Calculated properties

DFT-PBE gives substitutional Cl on the S site (Cl_S) in KBiS2 (space group R-3m, no. 166) (sublattice concentration 1/14) a lattice constant a of 4.233 Å, a lattice constant c of 22.00 Å, a mean distance from the doped site to its 6 nearest neighbours of 3.168 Å and a change in volume per atom of 2.255 %.
DFT-PBE gives the (110) surface of rock-salt TiN (space group Fm-3m) (9.0 Å film) a work function of 3.1 eV. Experiment gives TiN (Fm-3m) a work function of 3.74 eV.